Simulation summary

LDA run on monoclinic Al2TaNbO8 (P2) (remark: doubtful: it includes the strain energy of another functional's geometry) finished: ΔE_f = -3.26 eV per atom
GGA-PBEsol run on ZrMoWN3 (Cmc21) finished: ΔE_f = -0.89 eV per atom
PBE+D3 run on orthorhombic Sn2S3Se (Pmc21), nanosheet, thickness 1 layer (remark: doubtful: it includes the strain energy of another functional's geometry) finished: ΔE_f = -0.39 eV per atom
PBE+rVV10L run on InGaSe2 (Cm) (remark: doubtful: it includes the strain energy of another functional's geometry) finished: ΔE_f = -0.51 eV per atom
optB88-vdW run on monoclinic Ge4BiSb3Te10 (Pm) (remark: doubtful: it includes the strain energy of another functional's geometry) finished: ΔE_f = -0.08 eV per atom
LDA run on tetragonal InSi2NbO8 (I-4m2) (remark: doubtful: it includes the strain energy of another functional's geometry) finished: ΔE_f = -2.79 eV per atom
revPBE run on trigonal In2GaTe2Se (P3m1) (remark: doubtful: it includes the strain energy of another functional's geometry) finished: ΔE_f = -0.28 eV per atom
revTPSS run on hexagonal Fe6PtNi (P-6m2) (remark: doubtful: it includes the strain energy of another functional's geometry) finished: ΔE_f = 0.08 eV per atom